With LAK on r2SCAN geometries, we obtain for an O atom (bonded to 1 In and 2 Ga; 2.85 Å from the defect) at an O vacancy with one H 2.2 Å away (charge -1; as H on metal; the missing O was bonded to 3 Ga; the metals nearest to the vacant site are Ga at 1.6 Å, Ga at 1.6 Å, Ga at 2.5 Å, Ga at 3.2 Å and Ga at 3.3 Å) in amorphous oxide with a metal composition of In:Ga:Zn = 1:3:2 (remark: such values missed their lab check; a learned potential made the glass; metals trap two of the electrons, and in HSE06 such forms are almost never as stable as charge +1) a nuclear quadrupole coupling constant C_Q of ¹⁷O of 4.76 MHz. Calculations on a recoiling Sb atom in antimony telluride (Sb2Te3) (tetradymite, 140-atom cell, T = 0 K, lattice relaxed with r2SCAN+rVV10, knock-on atom with 6 Te neighbours, launched along [-0.84 1 -0.16 -0.28], 14° from pointing straight at a bonded neighbour, 0.8 Å miss distance from the Te atom 3.1 Å ahead, one MD trajectory, recoil energy 10.9 eV) with PBEsol on r2SCAN geometries (remark: not checked against measurements) yield an excess potential energy ΔE_pot over the pristine lattice at the trajectory's highest-energy snapshot of 6.45 eV.